PBEsol gives Be₂Hg₄Se₅Te (space group P3m1, #156) (remark: without LO-TO splitting) a top zone-centre optical mode of 515 cm-1.
r2SCAN gives RbAlS₂ (space group Ama2, #40) a CBM effective mass of 0.39 m_e.
PBEsol predicts that RaGaO₆I (space group P312, #149) has a V/N of 15.4 Å³ per atom.
r2SCAN gives SnGeHfO₆ (space group P312, #149) a ΔHf of -2.34 eV per atom.
PBEsol gives Na2BeGeSeS3 (space group P1) a CBM effective mass of 2.08 m_e.
TM predicts that Ta4ZrRh (space group P4/mmm) has a density of electronic states g(E) within roughly 0.2 eV on either side of the Fermi level of 0.974 states/eV per atom.
r2SCAN predicts that AgHg₂InSe₄ (space group I4̄2m, #121) has a unit-cell parameter a of 6.168 Å, a lattice parameter c of 12.12 Å, a density of 6.771 g cm⁻³, a mean NN distance of 2.634 Å and a mean bond length at the Se site for 4-fold coordination of 2.655 Å.
r2SCAN+D3(BJ)-ATM gives BaCdOPo (space group P6₃mc, #186) a CBM effective mass of 0.13 m_e.